Calculated properties

1. Mg5Rh2Pd in Pbam: r²SCAN colour CIELAB (L*) 78, colour CIELAB (a*) -1, colour CIELAB (b*) -2, colour CIELAB (C*) 2
2. Ba2Pd6AsP in R-3m: r²SCAN colour CIELAB (L*) 73, colour CIELAB (a*) 0.00, colour CIELAB (b*) 1, colour CIELAB (C*) 1
3. V8Cr2Ir in C2/m: r²SCAN colour CIELAB (L*) 81, colour CIELAB (a*) 1, colour CIELAB (b*) 3, colour CIELAB (C*) 3
4. Mg2Pd3Ag2 in R-3m: r²SCAN colour CIELAB (L*) 81, colour CIELAB (a*) 3, colour CIELAB (b*) 6, colour CIELAB (C*) 6
5. Mg3PtAu in Fmmm: r²SCAN colour CIELAB (L*) 87, colour CIELAB (a*) 0.00, colour CIELAB (b*) 2, colour CIELAB (C*) 2
6. YCrIn5 in P4/mmm: r²SCAN colour CIELAB (L*) 83, colour CIELAB (a*) 0.00, colour CIELAB (b*) -1, colour CIELAB (C*) 1
7. Y2PTe in R3m: r²SCAN+rVV10 colour CIELAB (L*) 64, colour CIELAB (a*) 6, colour CIELAB (b*) 3, colour CIELAB (C*) 7
8. Ti2Pd5Pt in Pbam: r²SCAN colour CIELAB (L*) 86, colour CIELAB (a*) -2, colour CIELAB (b*) 8, colour CIELAB (C*) 8